Simulation summary

| compound | space group | theory | E_f [eV atom⁻¹] |
|---|---|---|---|
| B2NP | R3m | r2SCAN+SOC | -0.37 |
| Ga2SbBi | I-42d | HSE06 | -0.14 |